Calculated properties

crystal, space group, method, remark, energy of mixing from Fe2Ni3Cu and Fe2Pt3Cu in the P4/mmm structure [meV/atom]
tetragonal Cu2Fe4Ni3Pt3, I4/mmm, GAM, doubtful: it includes the strain energy of another functional's geometry, -7.864
tetragonal Cu2Fe4NiPt5, I4/mmm, r2SCAN meta-GGA, doubtful: it includes the strain energy of another functional's geometry, 1.446